Compound & Space group & Case & Theory & Remark & Result \\
\hline
MgMoN2 & P63/mmc & +1.5% biaxial strain in the (0001) plane & LDA & - & calculated minimum direct band gap 1.516 eV \\
orthorhombic CdZnSnO$_4$ & No. 51 & -1% uniaxial strain along [001] & PBEsol & doubtful & directional harmonic mean hole mass ⟨1/m$_h$*⟩⁻¹ 3.009 m_0 \\